DFT results

When a gallium nitride channel with an amorphous Ba0.5Zn0.5O0.73N0.18 dielectric is calculated with r2SCAN with hybrid band edges (remark: a learned potential made the glass), the valence band discontinuity (barrier for holes from the semiconductor into the insulator) is -0.307 eV.

When In0.0625Ga0.9375N/AlN on GaN(0001) is calculated with HSE06 + SOC (remark: this method failed a lab check: barrier for holes), the valence band offset of the first layer with respect to the second layer is 0.574 eV.

We ran r²SCAN on Bi_Si substitutional impurity at the PtSi(001)∥Si(001) interface (sheet concentration of 0.84×10¹⁴ atoms/cm²) (remark: the Fermi level reaches a band edge; an idealized interface; this method failed its lab check) and found that its Schottky barrier height for electrons is 0.58 eV and its Schottky barrier height for holes is 0.20 eV.

When a bilayer with MoSeTe on top of W0.25Mo0.75S2 is calculated with r2SCAN+rVV10 with HSE06 band edges (remark: this method failed a lab check: barrier for holes), the valence band offset of the bottom layer with respect to the top layer is -1.098 eV.